Simulation summary

reaction Co(CO)2* → Co(CO)* + CO* on Co/Si-terminated CoSi(100) precovered with 8.5 SiCl per nm², 1.17 nm² of surface per periodic cell
functional: optB88-vdW//rev-vdW-DF2
remark: the same calculation in rev-vdW-DF2 missed its lab check on clean surfaces' barriers; the layer rearranges into a higher form than its reference, and a lower one may exist; the search may have missed a lower arrangement of the layer; only an estimate, as no saddle converged; the clean surface's value is doubtful
energy of the transition state less that on the clean surface, both relative to the gas: 0.83 eV

gaseous [Sc(OH)3]2
functional: PBE0-D3(BJ)
dipole moment: 0.03 D
HOMO energy: -8.23 eV
computed HOMO-LUMO gap: 7.42 eV
zero-point energy: 203.9 kJ/mol
standard entropy at 298 K: 507 J/(mol K)
harmonic wavenumber of the strongest infrared band: 4024 cm-1

gas-phase EI fragmentation SnClI2 + e⁻ → [SnClI]⁺ + I + 2e⁻
functional: ωB97M-V//ωB97X-D3(BJ)
remark: not checked against measurements
thermochemical threshold energy at 0 K: 10.01 eV

h-BN-like AlN with 16.7% Y substitution on the cation sublattice, layers constrained to be planar, lattice-matched in plane to wurtzite (0001), biaxially strained by +2%, one SQS supercell (Al40Y8N48)
functional: r²SCAN
remark: not checked against measurements
lattice constant a: 3.293 Å
lattice constant c: 4.554 Å

hydrogenated amorphous carbon with 36 atomic percent hydrogen (simulated as C96H54), reaction C=C + H2O → C(OH)-CH of one molecule with one C=C bond, at one 1.33 Å bond picked as typical, with the attacked C bonded to 3 C, and the double bond's other C to 3 C at angles of 108° and 125° to the bond
functional: transition-state theory on r²SCAN+rVV10
remark: not checked against measurements; the glass is a bond-switching model; may be several orders of magnitude too high; the highest of 2 saddles; no tunnelling or back reaction
log10 of the rate constant in s⁻¹ (once the molecule is beside the bond, 25 °C): -33.6
log10 of the rate per bond in s⁻¹ (in equilibrium with the gas at 1 bar, 25 °C): -38.7

gaseous WO(NH2)⁺, triplet, cation of: amidooxotungsten
functional: ωB97X-D3(BJ)
remark: a ground state's spin is unsure
W-O distance: 1.654 Å
W-N distance: 1.889 Å
N-W-O angle: 110 degrees

tetragonal barium titanate, Ni_Ba center
functional: r²SCAN
remark: the perfect host is probably unstable at 0 K
unpaired electrons (charge +2): 2
unpaired electrons (charge +1): 1
unpaired electrons (charge -1): 1
local moment on the Ni atom (charge +2, in its PAW sphere): 0.95 μB
local moment on the Ni atom (charge +1, in its PAW sphere): 0.81 μB
local moment on the Ni atom (charge -1, in its PAW sphere): 0.92 μB

180° domain boundary on (10-10) in wurtzite BN, zigzag inversion domain boundary IDB*
functional: r²SCAN+rVV10
mean bond length of B (inside a domain): 1.563 Å
mean bond length of B (at the wall): 1.556 Å
mean bond length of B (at the moving wall's transition state): 1.545 Å

a-SiO2 with F at an areal density of 4.1 × 10¹⁴ cm⁻², etch step (*O)SiF3 + HF(g) + NH3(g) → *OH + NH3(g) + SiF4(g) (HF breaking the last Si-O back bond, with NH3 as the proton's relay; once the site has reacted with 1 HF), Si site with initial Si-F bond lengths of 1.56, 1.57 and 1.57 Å and Si-O of 1.61 Å, cleavage of the 1.61 Å bond, 1.45 nm² surface cell
functional: HSE06-D3(BJ)//r²SCAN+rVV10
remark: r2SCAN+rVV10 missed its lab check on barriers; a barrierless path may exist; a higher saddle may lie on the way; one patch of a glass that a learned potential made; one site of one small amorphous model; the saddle covers only a later part of the step; the surface is metastable, as it has a lower form
transition-state energy (relative to the separated reactants): -1.09 eV

CH adsorbed on Ir(111) precovered with 5.8 O per nm², 1.03 nm² cell
functional: r²SCAN+rVV10//rev-vdW-DF2
remark: the same calculation in rev-vdW-DF2 missed its lab check on clean surfaces
formation energy (against CH4(g) and H2(g)): 0.89 eV
change in adsorption energy from the clean surface (positive if weaker): 0.48 eV

gas-phase formation of Nb(CH3)2Cl3 and CH4 from Nb(CH3)3Cl2 and HCl by protonolysis
functional: ωB97X-D3(BJ)
activation entropy at 298 K and 1 bar (from separated reactants, singlet path): -150.8 J/(mol K)
zero-point contribution to the activation enthalpy (from separated reactants, singlet path): 3.7 kJ/mol

Co(0001) (clean surface), ethanol adsorbed, cell footprint 0.84 nm²
functional: r²SCAN+rVV10
change in the cell's dipole moment on adsorption (positive if its positive end points outward): 0.55 e Å
change in work function on adsorption: -1.18 eV
zero-point correction to the adsorption energy: 0.02 eV
harmonic entropy of adsorption (250 °C, 1 bar): -148 J/(mol K)